Zr4GaC2As (space group P-6m2) | DFT-r2SCAN | unscreened free-carrier plasma energy ħω_p 3.97 eV | minimum Drude plasma frequency over polarization directions 2.08 eV | lowest plasmon excitation energy 18.68 eV | fraction of incident sunlight absorbed by an opaque specimen 50 % | VLT (10 nm film) 30 % | spectral extent of optical hyperbolicity 0.00 eV